Compound; Case; Functional; Remark; Magnitude of the vacuum-level step across the film [eV]; Ionisation potential shift relative to the clean slab (measured from the bulk valence band maximum, averaged over the two faces) [eV]
a free-standing (100) film of 6 cation layers cut from polar orthorhombic (Pca21) ZrO2; polar axis c, with 1 HF taken up on each face per 26 Å² cell; r2SCAN+rVV10; "not checked against measurements; sensitive to the arrangement of H"; 0.00; 0.21